First-principles data

| compound | space group | case | theory | remark | result |
|---|---|---|---|---|---|
| (111)-oriented cubic AcH3 surface | Fm-3m | - | band alignment in G0W0 (on r2SCAN's bands) | - | IP (G0W0) 3.98 eV; E_vac − E_CBM (G_0W_0) 2.16 eV; E_v(InP) − E_v (G0W0, lowest-energy facet) -2.00 eV; lower of the electron and hole barriers from InP (G0W0) -2.00 eV; electron injection barrier from InP at the most stable face (G0W0) 2.38 eV |
| CdZn4Te4Se | Imm2 | (010) surface | band alignment in G0W0 (on r2SCAN's bands) | - | IP (G0W0) 6.25 eV; E_vac − E_CBM (G_0W_0) 4.00 eV; E_CBM − E(H⁺/H₂) at pH 7 (G0W0, vacuum energy scale) 0.03 eV; hole driving force for water oxidation (G0W0, pH 7) 1.00 eV; lesser of the water reduction and oxidation margins at pH 7 from G_0W_0 band edges of the most stable face 0.03 eV |
| Sn2P2S6 | R-3 | (0001) surface | band alignment in G0W0 (on r2SCAN's bands) | - | IP (G0W0) 6.56 eV; one-shot GW electron affinity at the most stable facet 4.17 eV |
| (01-13)-oriented trigonal Bi4As2S3 surface | P-3m1 | against: CdTe | band alignment in G0W0 (on r2SCAN's bands) | - | IP (G0W0) 5.30 eV; E_vac − E_CBM (G_0W_0) 4.42 eV; conduction-band discontinuity ΔE_C with respect to CdTe (one-shot GW) 0.07 eV; G₀W₀ VBO for holes coming from CdTe -0.99 eV; lower of the electron and hole barriers from CdTe (G0W0) -0.99 eV |
| Pb3TeO6 | C2/m | (111) surface | band alignment in G0W0 (on r2SCAN's bands) | a learned potential puts a cut that couldn't be used 0.10 J/m² lower | IP (G0W0) 6.27 eV; E_vac − E_CBM (G_0W_0) 3.03 eV; VBO relative to Si (G_0W_0, lowest-energy facet, positive for a VBM below that of Si) 0.33 eV; G₀W₀ limiting barrier height for carriers from silicon 0.33 eV; G₀W₀ quasiparticle conduction-band discontinuity at the lowest-energy face with respect to Si 1.59 eV |
| KBi5Nb4O18 | Cm | (010) surface | band alignment in G0W0 (on r2SCAN's bands) | from the mean of two faces 2.6 eV apart | IP (G0W0) 6.63 eV; one-shot GW electron affinity at the most stable facet 2.40 eV |
| (100)-oriented monoclinic BiWSbO6 surface | C2 | - | band alignment in G0W0 (on r2SCAN's bands) | a learned potential puts a cut that couldn't be used 0.12 J/m² lower | IP (G0W0) 7.98 eV; E_vac − E_CBM (G_0W_0) 5.09 eV; E_v(GaAs) − E_v (G0W0, lowest-energy facet) 2.24 eV; lower of the electron and hole barriers from GaAs (G0W0) -0.92 eV; electron injection barrier from GaAs at the most stable face (G0W0) -0.92 eV |
| (001)-oriented CrVO4-type InPO4 surface | - | - | band alignment in G0W0 (on r2SCAN's bands) | - | IP (G0W0) 7.89 eV; E_vac − E_CBM (G_0W_0) 2.17 eV |
| AlAsO4 | P3121 | (01-12) surface | band alignment in G0W0 (on r2SCAN's bands) | - | IP (G0W0) 10.61 eV; one-shot GW electron affinity at the most stable facet 2.60 eV |
| (010)-oriented orthorhombic Mg2GeO4 surface | Imma | - | band alignment in G0W0 (on r2SCAN's bands) | - | IP (G0W0) 8.42 eV; E_vac − E_CBM (G_0W_0) 2.03 eV |
| (100)-oriented monoclinic Ca(SCN)2 surface | C2/c | - | G₀W₀@r2SCAN, with the vacuum from r2SCAN | - | IP (G0W0) 8.19 eV; E_vac − E_CBM (G_0W_0) 2.13 eV |
| (001)-oriented monoclinic AlTaO4 surface | P2/c | - | band alignment in G0W0 (on r2SCAN's bands) | - | IP (G0W0) 8.92 eV; E_vac − E_CBM (G_0W_0) 2.93 eV |
| (0001)-oriented rhombohedral PbHgO2 surface | R-3m | - | band alignment in G0W0 (on r2SCAN's bands) | a learned potential puts a cut that couldn't be used 0.32 J/m² lower; the crystal distorts in a learned potential | IP (G0W0) 4.95 eV; E_vac − E_CBM (G_0W_0) 2.73 eV; VBO relative to Si (G_0W_0, lowest-energy facet, positive for a VBM below that of Si) -0.98 eV; G₀W₀ limiting barrier height for carriers from silicon -0.98 eV; G₀W₀ quasiparticle conduction-band discontinuity at the lowest-energy face with respect to Si 1.89 eV |
| (100)-oriented normal spinel MgAl2O4 surface | - | atoms: as cut | band alignment in G0W0 (on r2SCAN's bands) | a learned potential puts a cut that couldn't be used 0.15 J/m² lower | IP (G0W0) 6.78 eV; E_vac − E_CBM (G_0W_0) -2.04 eV |
| (310)-oriented orthorhombic Bi2SiO5 surface | Cmc21 | - | band alignment in G0W0 (on r2SCAN's bands) | - | IP (G0W0) 7.86 eV; one-shot GW electron affinity at the most stable facet 3.34 eV |
| (010)-oriented monoclinic Rb2W(O2)4 surface | P21/c | - | band alignment in G0W0 (on r2SCAN's bands) | about 0.6 eV less on a face of like energy | IP (G0W0) 7.29 eV; one-shot GW electron affinity at the most stable facet 1.79 eV |